{"formula": "ordered Sr0.5Ca0.5Te", "sg": "P4/mmm", "xc": "GLLB-SC", "computed band gap [eV]": 3.4}
{"formula": "Sr2Sc3InO8", "sg": "Cm", "xc": "r²SCAN+D3(BJ)-ATM", "remark": "doubtful: it includes the strain energy of another functional's geometry", "energy of mixing from SrSc2O4 and SrIn2O4 in the Cmcm structure [meV/atom]": 8.639}
{"formula": "Sr2CaCo3Si6", "sg": "C2/m", "xc": "vdW-DF3-opt2", "density of states within about 0.4 eV of the Fermi level [states/eV per atom]": 0.713}
{"formula": "Y3Sc5O4", "sg": "C2", "xc": "TM", "remark": "doubtful: it includes the strain energy of another functional's geometry", "formation energy [eV/atom]": -2.0}